[RPBE ΔSCF on r2SCAN+rVV10 geometries] bare Cu(111), N atom (bonded to 2 C and Si) of intact adsorbed (di-sec-butylamino)silane, coverage 1.14 per nm² (remark: its lab check passed, but had no case like this): N 1s binding energy (referenced to the Fermi level, calibrated to one measured line) = 398.15 eV
[B3LYP-D4/C-PCM] saddle point for acidic hydrolysis of the Ti-O bond in Ti(OH)₃-OTi(OH)₃, a cluster model of TiO₂, by H₃O⁺ in water, no further explicit waters, etchant at 1 mol/L, hydrolysis; at this point: Ti-O breaks and H transfer: distance between the central Ti and the leaving O = 2.959 Å, magnitude of the imaginary vibrational frequency = 52 cm⁻¹
[HSE06 + one-dimensional multiphonon theory] periclase (magnesium monoxide), point defect Pb_Mg, total magnetic moment 0 μB for q = +2 and 1 μB for q = +1 (remark: other routes probably dominate; such values missed their lab check badly, and real capture can be far faster): electron capture cross section by direct multiphonon emission at 300 K for the defect in charge state +2 = 1.3e-17 cm², electron capture cross section by direct multiphonon emission at 150 K for the defect in charge state +2 = 1.6e-17 cm², electron capture cross section by direct multiphonon emission at 450 K for the defect in charge state +2 = 2.5e-17 cm², direct multiphonon electron capture coefficient at 300 K for the defect in charge state +2 = 2.6e-10 cm³/s, activation energy of the electron capture cross-section near 300 K, charge state +2 = 0.02 eV
[PBEsol on HSE06 geometries] monoclinic hafnium dioxide (#14), (La_Hf + Sc_Hf) complex, charge -1, spin 1/2, about C1 symmetry, nucleus: Hf with 7 O at 2.02 to 2.30 Å, 3.82 Å from the atom with the most spin (remark: this charge is never the stable one): site spin magnetisation (Voronoi-cell integration) = 0.004 electrons